compound  symmetry  case  method  lattice parameter a [Å]  b lattice parameter [Å]  cell parameter along the c axis [Å]  ρ_calc [g/cm³]  average distance from each atom to its closest neighbor [Å]  minimum distance from S to its nearest neighbors [Å]
C14H8S2  P21/c  at 2 GPa  HSE06+D3  16.65  7.183  7.931  1.687  1.213  1.708